Calculated properties

1. (001)-oriented monoclinic HfO2 on amorphous SiO2, Hf atom (bonded to 4 O at 1.95 to 2.24 Å and 1 Hf at 3.16 Å; 1.7 Å from the defect's centre; 1.0 Å into the monoclinic HfO2 from the interface) at an O vacancy (charge -1; spin moment 1 μB; 0.8 Å into the monoclinic HfO2 from the interface) in a stack: HSE06 ΔSCF (remark: atoms' shifts narrowly missed their lab check; one small model of the interface; the mean of any spin-split line; includes a move of the unpaired electrons, which photoemission may not show; the frozen core made Hf's shifts 21% too large in test molecules) ΔEB(Hf 4f) relative to the same atom in the defect-free system -1.44 eV